Computed values

Formula; Symmetry; Case; Method; Remark; Electronic DOS in a window of about ±0.2 eV centered on the Fermi energy [states/eV per atom]
hexagonal Mg3Y3CuZn2(10-10) surface; P-62m, hexagonal; film thickness 19.2 Å; r2SCAN-L; -; 0.976
NbW4Mo; Cmm2; -; r2SCAN+SOC; -; 0.410
triclinic Au3GeSb(0 1 0) surface; P-1, triclinic; film thickness 12.4 Å; HSEsol; -; 0.320
tetragonal Ti4FeRh(1 1 0) surface; P4/mmm, tetragonal; film thickness 4.2 Å; hybrid DFT (HSE06); doubtful; 0.711
orthorhombic BaPtAl2(0 0 1) surface; Cmcm, orthorhombic; film thickness 11.0 Å; HSE12s; -; 0.491
monoclinic Pt2Pd8Sn(0 0 1) surface; C2/m, monoclinic; film thickness 17.8 Å; DFT-PBEsol; -; 1.375
CoGaGe; -; (110)-oriented slab, approximately 10 Å thick, indexed in the ordered unit cell, with Ni on the outermost Co sites; DFT (LDA); -; 0.629
monoclinic PtPd6Au2(1 0 0) surface; C2/m, monoclinic; film thickness 16.7 Å; DFT-PBEsol; -; 1.616